First-principles data

compound, symmetry, case, theory, V/N [Å^3/atom]
Rh2Cu2Zn, R-3m, -, PBEsol, 12.7
W3Si2, P4/mbm, +1% biaxial strain in the (001) plane, HISS+SOC, 14.1
Cs2TaOI5, I4mm, -, MACE-MPA-0 (machine-learned potential), 49.1
Ti3Ir4, I4/mmm, -, PET-OMat-S (machine-learned potential), 15.3
RhNi7, Fm-3m, -0.8% biaxial strain in the (001) plane, PET-OMat-S (machine-learned potential), 11.2
Pb2Cd2SeTe3, I4/mmm, -, PET-MAD-S 1.6 (machine-learned potential), 30.5
HfTiW2Si2, Amm2, -, HISS, 15.5
TaAg, Pm-3m, -, LDA, 16.8
Sr4RhAg3, R-3m, -, r2SCAN, 27.8
KTlC2O6, R-3, -, r2SCAN, 13.9
Ga4TiO8, C2/m, -, PBEsol, 11.2
NaAl2S3I, Cm, -, r2SCAN, 26.6
Ti5W4Ir, P4/mmm, -, r2SCAN, 15.6
AgSnBi2Te4, P2/m, at 2 GPa, PET-MAD-S 1.6 (machine-learned potential), 30.2
Co2Cu7, P-31m, -, r2SCAN+rVV10, 11.2
CsCl3, R-3m, -, r2SCAN, 49.3
Cd3HgS4, Amm2, -1.5% biaxial strain in the (010) plane, PBEsol, 26.0
Pb2BO3Br, P321, -, HSE06, 21.2
C3H5NTe2, P-1, -, HSE06+D3, 15.7
W3Mo2, Fmmm, +0.75% uniaxial strain along [001], EAM (force field), 15.9
Cs2CdTe2, Ibam, -, HSE06, 46.6
Zn8Ag, I4/mmm, -, PBEsol, 14.4
La4PdPt3Si4, P1, P1 order, r2SCAN, 22.3
Ni3Pt5Si4, C2, -, PBEsol, 14.1